Within r²SCAN, Cs2N4ReSm (space group P21/m) is found to have a lattice thermal conductivity in its best direction at 300 K by the Boltzmann equation in r2SCAN of 1.65 W/(m K). Within Boltzmann equation in PET-MAD, on a structure that the potential relaxed and DFT didn't, Tl2Pb2O3 (space group Pnna) (temperature: 300) is found to have a share of the lattice thermal conductivity that is tunnelling between modes at 300 K by the Boltzmann equation in a learned potential of 30.98 %, a share of the heat-carrying phonons' scattering that is by four-phonon collisions at 300 K by the Boltzmann equation in a learned potential of 13.1 %, a free path beyond which half of the heat is carried at 300 K by the Boltzmann equation in a learned potential of 9.5 nm, a lattice thermal conductivity along a at 300 K by the Boltzmann equation in a learned potential of 1.02 W/(m K), a lattice thermal conductivity along b at 300 K by the Boltzmann equation in a learned potential of 0.61 W/(m K) and a lattice thermal conductivity along c at 300 K by the Boltzmann equation in a learned potential of 0.58 W/(m K).